1. a-InGaZnO4 (cooling rate 3 K/ps), O atom (neighbours In at 2.06 Å (which has 6 O), In at 2.07 Å (5 O), In at 2.09 Å (5 O)), quenched sample no. 2, free of defects, convolved with a 1 eV broadening function, energies calibrated on the observed peak of ZnO: r²SCAN with a full core hole (remark: such values missed their lab check; a learned potential made the glass) oxygen K-edge XAS onset (0.25 Mb cross-section threshold) 531.45 eV, centre of gravity of the oxygen K-edge X-ray absorption spectrum over 528–548 eV 538.41 eV, energy of the 1st of 5 peaks in the oxygen K-edge X-ray absorption spectrum 532.8 eV, O K-edge XAS peak position (peak 2 of 5) 535.0 eV, energy of the 3rd of 5 peaks in the O K-edge XAS spectrum 538.4 eV, E_peak (O K-edge XAS, peak 4 of 5) 542.2 eV